Relaxed structures from a DFT study of Se on Ge's site at the Lomer edge dislocation in Ge (Fd-3m)

They can include metastable forms and reference structures, such as a clean host or a free molecule. Learned potentials proposed many of the starting structures, and made any amorphous part.

The defect in the dipole's cell (Ge559Se), relaxed in r2SCAN:
560
Lattice="19.962 -20.1924 -2.0262 19.9653 20.1924 1.9898 0 0 16.0607" pbc="T T T"
Ge 20.064 -18.031 -0.017
Ge 22.164 -16.58 -0.02
Ge 18.181 -16.549 -0.017
Ge 20.492 -12.268 -0.018
Ge 24.505 -12.266 -0.022
Ge 16.586 -12.211 -0.014
Ge 12.655 -12.086 -0.011
Ge 10.64 -10.762 -0.01
Ge 14.66 -10.765 -0.013
Ge 18.559 -10.793 -0.015
Ge 22.501 -10.818 -0.021
Ge 26.572 -10.841 -0.024
Ge 8.643 -6.769 -0.011
Ge 12.638 -6.772 -0.012
Ge 16.516 -6.61 -0.014
Ge 20.393 -6.493 -0.019
Ge 24.428 -6.45 -0.024
Ge 28.562 -6.304 -0.026
Ge 32.66 -6.309 -0.03
Ge 10.641 -5.473 -0.011
Ge 14.504 -5.267 -0.012
Ge 6.787 -5.25 -0.012
Ge 18.353 -5.06 -0.017
Ge 22.334 -5.035 -0.021
Ge 26.401 -4.955 -0.024
Ge 34.813 -4.955 -0.031
Ge 30.611 -4.772 -0.028
Ge 9.397 -1.304 -0.011
Ge 11.888 -1.314 -0.011
Ge 5.641 -0.804 -0.008
Ge 15.648 -0.825 -0.017
Ge 19.683 -0.751 -0.018
Ge 1.616 -0.735 -0.008
Ge 23.726 -0.697 -0.02
Ge 37.507 -0.689 -0.037
Ge 27.831 -0.554 -0.024
Ge 33.398 -0.552 -0.031
Ge 18.73 9.319 1.945
Ge 20.885 13.797 1.859
Ge 19.693 -19.434 1.991
Ge 18.361 -15.13 1.991
Ge 22.344 -15.15 1.989
Ge 20.399 -13.695 1.989
Ge 24.431 -13.729 1.985
Ge 16.52 -13.583 1.994
Ge 10.634 -9.425 1.998
Ge 14.657 -9.425 1.994
Ge 18.557 -9.399 1.992
Ge 22.5 -9.366 1.986
Ge 26.574 -9.339 1.983
Ge 30.609 -9.336 1.979
Ge 8.618 -8.097 1.999
Ge 12.65 -8.103 1.996
Ge 16.583 -7.98 1.993
Ge 20.487 -7.92 1.99
Ge 24.501 -7.916 1.984
Ge 28.586 -7.822 1.981
Ge 10.64 -4.173 1.997
Ge 6.868 -3.894 2
Ge 14.417 -3.906 1.995
Ge 18.169 -3.643 1.99
Ge 22.153 -3.602 1.987
Ge 26.27 -3.494 1.983
Ge 34.955 -3.493 1.976
Ge 30.614 -3.238 1.98
Ge 8.873 -2.592 1.998
Ge 12.415 -2.602 1.996
Ge 5.203 -2.197 2.003
Ge 16.095 -2.221 1.992
Ge 20.046 -2.158 1.989
Ge 24.069 -2.114 1.987
Ge 37.146 -2.101 1.972
Ge 28.24 -1.97 1.983
Ge 32.983 -1.966 1.977
Ge 8.279 1.981 2.001
Ge 13.008 1.966 1.992
Ge 4.119 2.124 2.006
Ge 17.178 2.105 1.989
Ge 21.203 2.149 1.987
Ge 25.157 2.216 1.985
Ge 36.072 2.222 1.975
Ge 28.839 2.602 1.981
Ge 32.385 2.601 1.98
Ge 10.641 3.245 1.997
Ge 6.309 3.51 2.001
Ge 14.978 3.487 1.991
Ge 19.095 3.59 1.988
Ge 23.08 3.633 1.985
Ge 26.832 3.903 1.982
Ge 34.389 3.904 1.978
Ge 30.611 4.175 1.98
Ge 8.621 7.832 1.999
Ge 12.662 7.821 1.995
Ge 16.724 7.886 1.98
Ge 20.751 7.891 1.983
Ge 24.66 7.985 1.99
Ge 28.592 8.106 1.983
Ge 10.643 9.339 1.997
Ge 14.674 9.335 1.989
Ge 22.662 9.391 1.953
Ge 26.585 9.43 1.981
Ge 24.741 13.597 1.967
Ge 16.818 13.727 1.983
Ge 18.887 15.172 1.999
Ge 22.935 15.178 1.982
Ge 20.061 -18.029 3.999
Ge 22.162 -16.581 3.996
Ge 18.179 -16.546 3.999
Ge 20.492 -12.268 3.998
Ge 24.507 -12.264 3.993
Ge 16.586 -12.212 4.002
Ge 12.655 -12.087 4.003
Ge 10.64 -10.762 4.005
Ge 14.66 -10.765 4.002
Ge 18.559 -10.793 4
Ge 22.501 -10.818 3.994
Ge 26.573 -10.84 3.99
Ge 8.643 -6.769 4.009
Ge 12.638 -6.772 4.004
Ge 16.516 -6.61 4.001
Ge 20.393 -6.492 3.996
Ge 24.428 -6.451 3.992
Ge 28.561 -6.305 3.99
Ge 32.66 -6.308 3.985
Ge 10.641 -5.473 4.005
Ge 14.504 -5.267 4.003
Ge 6.788 -5.25 4.011
Ge 18.353 -5.059 3.998
Ge 22.334 -5.035 3.995
Ge 26.401 -4.956 3.991
Ge 34.814 -4.955 3.981
Ge 30.611 -4.774 3.987
Ge 9.396 -1.304 4.006
Ge 11.888 -1.314 4.004
Ge 5.642 -0.805 4.015
Ge 15.648 -0.825 3.999
Ge 19.683 -0.751 3.997
Ge 1.616 -0.735 4.019
Ge 23.726 -0.698 3.995
Ge 37.507 -0.69 3.981
Ge 27.832 -0.555 3.991
Ge 33.399 -0.552 3.985
Ge 7.869 0.569 4.008
Ge 13.419 0.552 4
Ge 3.766 0.713 4.013
Ge 17.525 0.689 3.997
Ge 21.568 0.742 3.995
Ge 25.602 0.819 3.993
Ge 35.628 0.826 3.983
Ge 29.365 1.312 3.988
Ge 31.859 1.312 3.988
Ge 10.642 4.778 4.005
Ge 14.843 4.946 4
Ge 6.443 4.966 4.01
Ge 18.909 5.021 3.997
Ge 22.897 5.048 3.994
Ge 26.745 5.267 3.989
Ge 34.474 5.266 3.985
Ge 30.61 5.477 3.987
Ge 8.595 6.317 4.007
Ge 12.69 6.306 4.004
Ge 16.816 6.437 3.999
Ge 20.853 6.473 3.997
Ge 24.727 6.606 3.991
Ge 28.609 6.774 3.989
Ge 32.608 6.774 3.985
Ge 18.612 10.669 3.997
Ge 22.762 10.74 3.994
Ge 14.678 10.827 4.003
Ge 26.576 10.767 3.991
Ge 16.735 12.274 4
Se 20.725 12.257 3.993
Ge 24.667 12.254 3.992
Ge 12.67 12.366 4.003
Ge 19.107 16.61 3.998
Ge 23.086 16.59 3.994
Ge 21.203 18.065 3.995
Ge 19.696 -19.436 6.006
Ge 18.361 -15.13 6.008
Ge 22.345 -15.149 6.003
Ge 20.4 -13.695 6.004
Ge 24.432 -13.729 5.999
Ge 16.52 -13.583 6.01
Ge 10.642 -9.427 6.013
Ge 14.66 -9.425 6.009
Ge 18.559 -9.399 6.007
Ge 22.501 -9.366 6.001
Ge 26.573 -9.339 5.998
Ge 30.608 -9.334 5.995
Ge 8.629 -8.101 6.016
Ge 12.655 -8.103 6.011
Ge 16.586 -7.981 6.009
Ge 20.488 -7.919 6.005
Ge 24.502 -7.917 6
Ge 28.584 -7.823 5.996
Ge 10.639 -4.171 6.013
Ge 6.862 -3.886 6.019
Ge 14.417 -3.906 6.011
Ge 18.169 -3.643 6.005
Ge 22.153 -3.602 6.002
Ge 26.27 -3.494 5.998
Ge 34.956 -3.496 5.991
Ge 30.616 -3.237 5.994
Ge 8.871 -2.591 6.015
Ge 12.414 -2.602 6.012
Ge 5.19 -2.19 6.024
Ge 16.095 -2.222 6.007
Ge 20.047 -2.158 6.005
Ge 24.07 -2.114 6.002
Ge 37.157 -2.113 5.984
Ge 28.24 -1.969 5.998
Ge 32.987 -1.969 5.991
Ge 8.278 1.979 6.018
Ge 13.007 1.966 6.008
Ge 4.115 2.121 6.024
Ge 17.179 2.105 6.006
Ge 21.204 2.148 6.002
Ge 25.158 2.216 6
Ge 36.072 2.223 5.991
Ge 28.839 2.602 5.995
Ge 32.385 2.601 5.995
Ge 10.64 3.245 6.014
Ge 6.309 3.507 6.017
Ge 14.977 3.486 6.009
Ge 19.096 3.59 6.007
Ge 23.081 3.633 6.004
Ge 26.833 3.904 5.997
Ge 34.388 3.904 5.993
Ge 30.611 4.176 5.995
Ge 8.622 7.831 6.015
Ge 12.663 7.824 6.012
Ge 16.725 7.889 6.015
Ge 20.751 7.892 6.008
Ge 24.661 7.984 5.994
Ge 28.592 8.105 5.996
Ge 10.643 9.339 6.013
Ge 14.674 9.336 6.015
Ge 18.731 9.32 6.048
Ge 22.664 9.389 6.033
Ge 26.585 9.429 6
Ge 24.742 13.598 6.015
Ge 16.82 13.727 6.016
Ge 18.889 15.17 5.995
Ge 22.934 15.178 6.006
Ge 20.885 13.795 6.13
Ge 20.067 -18.032 8.013
Ge 18.183 -16.551 8.014
Ge 22.166 -16.579 8.01
Ge 20.493 -12.268 8.013
Ge 24.506 -12.265 8.008
Ge 16.587 -12.211 8.017
Ge 12.658 -12.087 8.019
Ge 10.643 -10.764 8.021
Ge 14.662 -10.765 8.017
Ge 18.56 -10.793 8.015
Ge 22.502 -10.817 8.009
Ge 26.573 -10.842 8.006
Ge 8.641 -6.769 8.022
Ge 12.638 -6.772 8.018
Ge 16.516 -6.61 8.016
Ge 20.393 -6.493 8.011
Ge 24.428 -6.45 8.007
Ge 28.561 -6.304 8.004
Ge 32.66 -6.308 8.003
Ge 10.64 -5.474 8.02
Ge 6.78 -5.255 8.022
Ge 14.504 -5.268 8.018
Ge 18.353 -5.059 8.013
Ge 22.334 -5.035 8.01
Ge 26.401 -4.955 8.006
Ge 34.814 -4.956 7.999
Ge 30.61 -4.772 8.002
Ge 9.397 -1.301 8.022
Ge 11.889 -1.313 8.02
Ge 5.646 -0.809 8.031
Ge 15.648 -0.825 8.014
Ge 19.683 -0.751 8.013
Ge 1.616 -0.741 8.031
Ge 23.727 -0.697 8.01
Ge 37.511 -0.693 7.992
Ge 27.831 -0.554 8.006
Ge 33.398 -0.553 7.999
Ge 7.868 0.571 8.03
Ge 13.42 0.554 8.017
Ge 3.768 0.706 8.031
Ge 17.526 0.689 8.014
Ge 21.568 0.742 8.011
Ge 25.602 0.82 8.009
Ge 35.629 0.822 7.996
Ge 29.365 1.312 8.002
Ge 31.859 1.312 8.002
Ge 10.646 4.78 8.022
Ge 14.841 4.942 8.02
Ge 6.443 4.966 8.025
Ge 18.911 5.02 8.016
Ge 22.897 5.051 8.01
Ge 26.745 5.268 8.002
Ge 34.474 5.266 8.001
Ge 30.61 5.477 8.002
Ge 8.596 6.315 8.022
Ge 12.692 6.308 8.019
Ge 16.814 6.428 8.025
Ge 20.855 6.475 8.022
Ge 24.727 6.609 8.007
Ge 28.61 6.774 8.004
Ge 32.608 6.774 8.001
Ge 14.673 10.841 8.021
Ge 18.734 10.819 8.022
Ge 22.698 10.801 8.026
Ge 26.592 10.767 8.009
Ge 24.67 12.218 8.015
Ge 16.736 12.268 8.024
Ge 20.756 12.256 8.04
Ge 12.666 12.369 8.02
Ge 19.117 16.585 8.019
Ge 23.09 16.569 8.029
Ge 21.207 18.046 8.012
Ge 19.696 -19.436 10.02
Ge 18.363 -15.13 10.021
Ge 22.345 -15.149 10.019
Ge 20.4 -13.695 10.019
Ge 24.432 -13.73 10.016
Ge 16.521 -13.583 10.024
Ge 10.641 -9.426 10.028
Ge 14.66 -9.425 10.025
Ge 18.559 -9.399 10.023
Ge 22.501 -9.366 10.017
Ge 26.574 -9.339 10.013
Ge 30.608 -9.334 10.009
Ge 8.627 -8.101 10.029
Ge 12.655 -8.103 10.026
Ge 16.586 -7.981 10.024
Ge 20.488 -7.919 10.02
Ge 24.502 -7.917 10.015
Ge 28.585 -7.822 10.012
Ge 10.638 -4.173 10.027
Ge 6.866 -3.894 10.03
Ge 14.417 -3.907 10.025
Ge 18.169 -3.643 10.02
Ge 22.154 -3.601 10.017
Ge 26.271 -3.494 10.013
Ge 34.954 -3.492 10.006
Ge 30.614 -3.237 10.01
Ge 8.871 -2.592 10.028
Ge 12.414 -2.604 10.025
Ge 5.19 -2.207 10.033
Ge 16.095 -2.222 10.022
Ge 20.047 -2.158 10.02
Ge 24.071 -2.113 10.017
Ge 37.151 -2.104 10.002
Ge 28.241 -1.969 10.014
Ge 32.983 -1.966 10.007
Ge 8.286 1.983 10.031
Ge 13.01 1.967 10.025
Ge 4.118 2.123 10.037
Ge 17.182 2.106 10.021
Ge 21.206 2.149 10.019
Ge 25.157 2.218 10.015
Ge 36.074 2.22 10.006
Ge 28.839 2.602 10.009
Ge 32.385 2.6 10.01
Ge 10.646 3.246 10.028
Ge 6.309 3.507 10.032
Ge 14.981 3.486 10.027
Ge 19.099 3.59 10.024
Ge 23.082 3.636 10.019
Ge 26.833 3.905 10.011
Ge 34.39 3.902 10.008
Ge 30.611 4.175 10.009
Ge 8.623 7.832 10.03
Ge 12.666 7.824 10.028
Ge 16.743 7.909 10.021
Ge 20.76 7.915 10.02
Ge 24.667 7.979 10.016
Ge 28.597 8.104 10.012
Ge 10.645 9.339 10.028
Ge 14.676 9.338 10.027
Ge 18.744 9.357 10.024
Ge 22.69 9.392 10.024
Ge 26.59 9.425 10.015
Ge 24.734 13.593 10.02
Ge 16.822 13.737 10.028
Ge 20.856 13.708 10.033
Ge 22.893 15.139 10.021
Ge 18.91 15.156 10.023
Ge 20.06 -18.029 12.028
Ge 22.162 -16.581 12.025
Ge 18.179 -16.547 12.028
Ge 20.493 -12.268 12.028
Ge 24.507 -12.264 12.023
Ge 16.588 -12.212 12.031
Ge 12.658 -12.088 12.033
Ge 10.643 -10.764 12.035
Ge 14.662 -10.766 12.032
Ge 18.56 -10.793 12.03
Ge 22.502 -10.818 12.024
Ge 26.573 -10.841 12.021
Ge 8.642 -6.769 12.037
Ge 12.638 -6.772 12.033
Ge 16.516 -6.61 12.032
Ge 20.393 -6.492 12.026
Ge 24.428 -6.451 12.022
Ge 28.56 -6.304 12.019
Ge 32.66 -6.307 12.014
Ge 10.64 -5.473 12.035
Ge 6.781 -5.255 12.038
Ge 14.504 -5.268 12.033
Ge 18.353 -5.059 12.029
Ge 22.334 -5.035 12.025
Ge 26.4 -4.955 12.022
Ge 34.813 -4.955 12.012
Ge 30.61 -4.772 12.018
Ge 9.397 -1.302 12.034
Ge 11.887 -1.316 12.032
Ge 5.647 -0.808 12.036
Ge 15.649 -0.827 12.029
Ge 19.685 -0.751 12.027
Ge 1.615 -0.741 12.042
Ge 23.729 -0.698 12.026
Ge 37.511 -0.694 12.012
Ge 27.831 -0.553 12.021
Ge 33.398 -0.552 12.016
Ge 13.421 0.548 12.029
Ge 7.869 0.571 12.033
Ge 3.768 0.706 12.041
Ge 17.526 0.688 12.027
Ge 21.571 0.741 12.025
Ge 25.603 0.821 12.023
Ge 35.629 0.822 12.014
Ge 29.364 1.314 12.018
Ge 31.859 1.313 12.019
Ge 10.646 4.78 12.035
Ge 6.443 4.966 12.039
Ge 14.849 4.952 12.031
Ge 18.914 5.029 12.027
Ge 22.898 5.054 12.025
Ge 26.748 5.265 12.02
Ge 34.475 5.265 12.015
Ge 30.612 5.476 12.018
Ge 8.597 6.316 12.037
Ge 12.692 6.307 12.034
Ge 16.822 6.445 12.03
Ge 20.856 6.485 12.027
Ge 24.734 6.605 12.022
Ge 28.612 6.772 12.02
Ge 32.609 6.773 12.015
Ge 14.677 10.843 12.033
Ge 18.741 10.812 12.028
Ge 22.689 10.797 12.023
Ge 26.59 10.768 12.021
Ge 24.664 12.213 12.022
Ge 16.742 12.265 12.03
Ge 20.749 12.262 12.026
Ge 12.668 12.365 12.034
Ge 19.101 16.596 12.028
Ge 23.083 16.561 12.025
Ge 21.204 18.045 12.026
Ge 19.693 -19.433 14.035
Ge 22.344 -15.15 14.034
Ge 18.361 -15.13 14.037
Ge 20.399 -13.696 14.034
Ge 24.431 -13.729 14.03
Ge 16.52 -13.583 14.04
Ge 10.642 -9.427 14.042
Ge 14.66 -9.425 14.039
Ge 18.559 -9.399 14.038
Ge 22.501 -9.366 14.032
Ge 26.574 -9.339 14.028
Ge 30.608 -9.334 14.024
Ge 8.63 -8.101 14.043
Ge 12.655 -8.103 14.041
Ge 16.585 -7.981 14.039
Ge 20.488 -7.919 14.035
Ge 24.502 -7.917 14.03
Ge 28.584 -7.822 14.026
Ge 10.638 -4.172 14.042
Ge 6.861 -3.886 14.041
Ge 14.416 -3.906 14.041
Ge 18.169 -3.643 14.036
Ge 22.154 -3.601 14.032
Ge 26.27 -3.494 14.029
Ge 34.956 -3.496 14.021
Ge 30.616 -3.236 14.026
Ge 8.87 -2.591 14.042
Ge 12.414 -2.603 14.041
Ge 5.191 -2.189 14.042
Ge 16.095 -2.223 14.038
Ge 20.047 -2.158 14.035
Ge 24.07 -2.114 14.033
Ge 37.158 -2.114 14.021
Ge 28.24 -1.968 14.028
Ge 32.987 -1.969 14.023
Ge 8.277 1.979 14.045
Ge 13.006 1.963 14.034
Ge 4.115 2.121 14.049
Ge 17.18 2.105 14.034
Ge 21.205 2.149 14.031
Ge 25.158 2.217 14.031
Ge 36.071 2.222 14.02
Ge 28.838 2.603 14.027
Ge 32.384 2.601 14.026
Ge 10.639 3.243 14.041
Ge 6.308 3.507 14.046
Ge 14.976 3.484 14.034
Ge 19.097 3.591 14.032
Ge 23.082 3.635 14.031
Ge 26.832 3.905 14.029
Ge 34.388 3.904 14.023
Ge 30.611 4.176 14.026
Ge 8.623 7.832 14.045
Ge 12.666 7.825 14.041
Ge 16.743 7.911 14.037
Ge 20.76 7.915 14.032
Ge 24.667 7.979 14.028
Ge 28.597 8.104 14.027
Ge 10.645 9.339 14.043
Ge 14.676 9.339 14.038
Ge 18.744 9.357 14.032
Ge 22.69 9.392 14.022
Ge 26.59 9.425 14.027
Ge 24.734 13.593 14.023
Ge 16.823 13.737 14.032
Ge 20.857 13.709 14.018
Ge 22.893 15.139 14.027
Ge 18.91 15.157 14.031
Ge 13.419 0.553 16.045
Ge 17.525 0.689 16.042
Ge 21.567 0.742 16.039
Ge 25.602 0.82 16.039
Ge 35.627 0.824 16.027
Ge 29.365 1.312 16.034
Ge 31.859 1.312 16.033
Ge 10.643 4.778 16.049
Ge 14.839 4.941 16.04
Ge 18.911 5.02 16.039
Ge 22.898 5.05 16.038
Ge 26.744 5.269 16.039
Ge 34.473 5.266 16.031
Ge 30.61 5.478 16.034
Ge 12.69 6.306 16.046
Ge 16.813 6.427 16.032
Ge 20.854 6.475 16.031
Ge 24.726 6.61 16.037
Ge 28.609 6.774 16.036
Ge 32.607 6.775 16.031
Ge 14.672 10.842 16.045
Ge 18.734 10.819 16.034
Ge 22.698 10.801 16.02
Ge 26.592 10.767 16.033
Ge 24.67 12.218 16.028
Ge 16.735 12.269 16.036
Ge 20.755 12.257 16.011
Ge 12.666 12.369 16.048
Ge 19.116 16.585 16.039
Ge 23.091 16.57 16.02
Ge 21.207 18.045 16.04
Ge 7.868 0.568 16.054
Ge 3.765 0.713 16.059
Ge 6.443 4.967 16.054
Ge 8.595 6.316 16.051
